According to DFT-HSE06, K2GaBO4 (F-43m, cubic) has a calculated bandgap energy of 5.17 eV. At the PBE+D3 level, Ga4SbAs2P (P-42m, tetragonal) (remark: doubtful) shows a GH of 38.06 GPa, an isotropic Young's modulus in the Voigt–Reuss–Hill (VRH) scheme of 94.45 GPa, an elastic stiffness coefficient c11 of 96.76 GPa, an elastic stiffness coefficient c12 of 40.86 GPa, an elastic stiffness coefficient c13 of 43.35 GPa and an elastic stiffness coefficient c33 of 97.96 GPa.